| formula | symmetry | system | functional | remark | result |
|---|---|---|---|---|---|
| Ba2ScBiO6 | R-3, #148 | neutral oxygen vacancy defect, 30-atom supercell, referenced to the pure elements | HSE | doubtful: it includes the strain energy of another functional's geometry | E_f 2.1 eV |
| D024 TiPt3 | P63/mmc | Mg substituting for Ti (site 2 of 2), 1 in 12 | HSE | - | substitutional energy 0.5 eV |
| HfRh2Zn | Fm-3m, #225 | gold atom occupying a rhodium lattice site, substituted fraction x = 1/16 | r²SCAN | - | N(E) within ~0.4 eV of EF 0.396 states/eV per atom |
| Be2HgZnTe4 | P3m1, #156 | (11-20) surface, 8.3 Å slab | r²SCAN | - | surface energy γ 0.2 J/m² |
| ZrSiGe | Pm, #6 | - | AM05 | - | N(E) within ~0.4 eV of EF 0.295 states/eV per atom |
| SrHgPb | P63mc | - | PET-OMat-S (machine-learned potential) | - | cell volume per atom 32 A^3/atom |
| HfZr3SeTe7 | Pm, #6 | neutral tellurium vacancy defect (site 4 of 7), periodic cell with 24 atoms | DFT-LDA | - | N(E) within ~0.4 eV of EF 0.464 states/eV per atom |
| MgAg2TiS4 | I-4, #82 | (100) surface, 5.6 Å slab | HSE | - | computed band-gap energy 2.9 eV |
| VO2(R) | - | (100) surface, 11.3 Å slab | PET-OMat-S (machine-learned potential) | - | surface energy γ 1.0 J/m² |
| Ge3SeTe2 | P3m1, #156 | - | GLLB-SC | - | electron effective mass m* 0.27 m₀ |
| Hf2VN3 | P-3m1 | (10-10) surface, 5.4 Å film | r²SCAN+SOC | doubtful: it includes the strain energy of another functional's geometry | surface energy γ 2.4 J/m² |
| ZrSnS2Se2 | P3m1 | - | r²SCAN | - | computed largest gap near EF 0.875 eV; computed energy gap between occupied and unoccupied states 0.875 eV |
| Ti3AlO | Cmcm, #63 | neutral antisite aluminum on the titanium sublattice (15-fold site), 30-atom supercell, referenced to the pure elements | GGA-PBEsol | - | E_f 1.1 eV |
| YB6 | Pm-3m, #221 | bromine atom occupying a boron lattice site, substituted fraction x = 1/24 | GGA-PBEsol | - | substitutional energy 5.5 eV |
| Mo2Ir3B5 | Imm2, #44 | neutral carbon at an interstitial site, periodic cell with 50 atoms | HSE | - | N(E) within ~0.4 eV of EF 0.296 states/eV per atom |
| LaY5Al4 | P4/mmm | - | HSE12 | - | computed band-gap energy 0.0 eV |